r2SCAN+rVV10 shifted to the HSE06 gap gives C12H10N2 (Pc) a n (λ = 589 nm, E at 55° to c) of 1.65, an index of refraction for b-polarized light (589 nm) of 1.86 and a n (λ = 589 nm, E at 27° to a) of 2.53. r2SCAN+U shifted to the HSE06 gap predicts that Zn3Fe2Al4O12 (C2/m) has an index of refraction for b-polarized light (589 nm) of 1.91, a n (λ = 589 nm, E at 30° to c) of 1.92 and a n (λ = 589 nm, E at 54° to a) of 1.98. r2SCAN+rVV10 shifted to the HSE06 gap gives C3H4N4 (P-1) a n (λ = 589 nm, E at 22° to c) of 1.52, a principal refractive index at 589 nm (34° from b) of 1.92 and a n (λ = 589 nm, E at 53° to a) of 2.10. r2SCAN shifted to the HSE06 gap predicts that Mn2HfSe4 (P4_122) has a refractive index perpendicular to the c axis at 589 nm of 3.31 and a n (E ∥ c, λ = 589 nm) of 3.29.